Simulation summary

At the r2SCAN+rVV10 shifted to the HSE06 gap level, Ga<sub>2</sub>InTlBr<sub>8</sub> [No. 119] shows a refractive index extrapolated to infinite wavelength of 1.94, an electronic part of the relative permittivity (ε<sub>el</sub>) of 3.78, a refractive index at 589 nm of 2.03, a birefringence Δn at long wavelengths of 0.002, a birefringence at a wavelength of 589 nm of 0.023 and a V-number of 14.